Computed values

Formula  Space group  System  Functional  Remark  Result
MgO (magnesium oxide)  Fm-3m  point defect Fe(Mg), charge -1, spin 3/2, about D2h symmetry, nucleus: O with 5 Mg at 2.01 to 2.09 Å and 1 Fe at 2.22 Å, 2.22 Å from the atom with the most spin, mean of 2 alike  HSE  -  ¹⁷O A_iso -10.3 MHz; ¹⁷O anisotropic HFCC A_aniso (A∥ = A_iso + 2A_aniso) -1.39 MHz; ¹⁷O NQCC 0.41 MHz; η 0.25; Voronoi atomic spin population ρ 0.029 electrons; site-projected net spin of s character (PAW sphere) 0.003 electrons
monoclinic HfO2  P21/c  Ti(Hf)-Lu(Hf) pair, charge +2, spin 3/2, about C1 symmetry, nucleus: O with 3 Hf at 2.03 to 2.19 Å, 4.03 Å from the atom with the most spin  DD-PBE0 on HSE06 geometries  -  ¹⁷O A_iso -5.01 MHz; ¹⁷O anisotropic HFCC A_aniso (A∥ = A_iso + 2A_aniso) -4.75 MHz; ¹⁷O NQCC -1.59 MHz; Voronoi atomic spin population ρ 0.092 electrons
low quartz (SiO2)  -  S(O)-N(O) pair, charge 0, spin 1/2, about C1 symmetry, nucleus: O with 2 Si at 1.61 to 1.62 Å, 2.62 Å from the atom with the most spin  DD-PBE0 on HSE06 geometries  -  ¹⁷O A_iso -4.52 MHz; ¹⁷O anisotropic HFCC A_aniso (A∥ = A_iso + 2A_aniso) -6.39 MHz; ¹⁷O NQCC -5.13 MHz; Voronoi atomic spin population ρ 0.032 electrons
monoclinic ZrO2  P21/c  Sc(Zr)-Ge(Zr) pair, charge 0, spin 1/2, about C1 symmetry, nucleus: O with 3 Zr at 2.11 to 2.17 Å and 1 O at 2.16 Å, 2.16 Å from the atom with the most spin  PBEsol on HSE06 geometries  a lower, rearranged state exists  ¹⁷O A_iso -47.7 MHz; ¹⁷O anisotropic HFCC A_aniso (A∥ = A_iso + 2A_aniso) -64.6 MHz; ¹⁷O NQCC -5.44 MHz; Voronoi atomic spin population ρ 0.409 electrons
wurtzite ZnO  P63mc  S on O's site next to a vacancy of O, charge +1, spin 1/2, about Cs symmetry, nucleus: O with 4 Zn at 1.93 to 2.00 Å, 1.93 Å from the atom with the most spin, mean of 2 alike  DD-PBE0 on HSE06 geometries  this charge is never the stable one  ¹⁷O A_iso -12.8 MHz; ¹⁷O anisotropic HFCC A_aniso (A∥ = A_iso + 2A_aniso) -4.34 MHz; ¹⁷O NQCC -1.49 MHz; Voronoi atomic spin population ρ 0.026 electrons
hafnon (HfSiO4)  -  F(O)-Al(Si) pair, charge +1, spin 1/2, about C1 symmetry, nucleus: O with 1 Si at 1.63 Å and 2 Hf at 2.11 to 2.32 Å, 2.79 Å from the atom with the most spin  HSE  -  ¹⁷O A_iso -5.09 MHz; ¹⁷O anisotropic HFCC A_aniso (A∥ = A_iso + 2A_aniso) -6.36 MHz; ¹⁷O NQCC 2.98 MHz; η 0.86; Voronoi atomic spin population ρ 0.034 electrons; site-projected net spin of s character (PAW sphere) 0.001 electrons
InGaZnO4 (indium gallium zinc oxide)  P2/m  point defect Au(Ga), Ga and Zn ordered in rows, charge -1, spin 1/2, about Cs symmetry, nucleus: O with 1 Ga at 1.91 Å, 2 Zn at 2.03 Å and 1 Au at 2.14 Å, 2.14 Å from the atom with the most spin  r²SCAN on HSE06 geometries  in a test radical the isotropic part was over 25% off the all-electron value  ¹⁷O A_iso -51.0 MHz; ¹⁷O anisotropic HFCC A_aniso (A∥ = A_iso + 2A_aniso) -18.6 MHz
rutile GeO2  P42/mnm  As on Ge's site next to a vacancy of O, charge 0, spin 1/2, about Cs symmetry, nucleus: O with 2 Ge at 1.83 to 1.92 Å and 1 As at 1.97 Å, 1.92 Å from the atom with the most spin  PBEsol on HSE06 geometries  this charge is never the stable one  ¹⁷O A_iso -17.5 MHz; ¹⁷O anisotropic HFCC A_aniso (A∥ = A_iso + 2A_aniso) -14.4 MHz; ¹⁷O NQCC 7.14 MHz; Voronoi atomic spin population ρ 0.086 electrons
rutile SnO2  P42/mnm  F on O's site next to Ga on Sn's site, charge +1, spin 1/2, about Cs symmetry, nucleus: O with 1 Ga at 2.18 Å and 2 Sn at 2.20 to 2.21 Å, with the most spin  DD-PBE0 on HSE06 geometries  -  ¹⁷O A_iso -52.7 MHz; ¹⁷O anisotropic HFCC A_aniso (A∥ = A_iso + 2A_aniso) -132 MHz; ¹⁷O NQCC -13.3 MHz; Voronoi atomic spin population ρ 0.901 electrons
α-Al2O3  -  point defect Na(Al), charge 0, spin 1, about C1 symmetry, nucleus: O with 4 Al at 1.84 to 2.05 Å, 2.77 Å from the atom with the most spin  DD-PBE0 on HSE06 geometries  -  ¹⁷O A_iso -1.76 MHz; ¹⁷O anisotropic HFCC A_aniso (A∥ = A_iso + 2A_aniso) -1.58 MHz; ¹⁷O NQCC 1.67 MHz; Voronoi atomic spin population ρ 0.018 electrons
β-Ga2O3  C2/m  H(i)-Fe(Ga) pair, charge 0, spin 2, on the Ga site with 6 O at a mean 2.00 Å, about C1 symmetry, nucleus: O with 2 Ga at 1.81 to 1.82 Å and 1 Fe at 1.99 Å, 1.99 Å from the atom with the most spin  HSE  -  ¹⁷O A_iso -12.4 MHz; ¹⁷O anisotropic HFCC A_aniso (A∥ = A_iso + 2A_aniso) -1.06 MHz; ¹⁷O NQCC 5.96 MHz; η 0.37; Voronoi atomic spin population ρ 0.061 electrons; site-projected net spin of s character (PAW sphere) 0.005 electrons
ordered Hf0.5Zr0.5O2  Pc  point defect Co(Hf), polar orthorhombic phase, Hf and Zr in alternate (001) planes, charge 0, spin 5/2, about C1 symmetry, nucleus: O with 1 Co at 2.05 Å, 2 Zr at 2.13 to 2.25 Å and 1 Hf at 2.26 Å, 2.05 Å from the atom with the most spin  DD-PBE0 on HSE06 geometries  a lower, rearranged state exists  ¹⁷O A_iso -10.6 MHz; ¹⁷O anisotropic HFCC A_aniso (A∥ = A_iso + 2A_aniso) -4.14 MHz; ¹⁷O NQCC -2.07 MHz; Voronoi atomic spin population ρ 0.146 electrons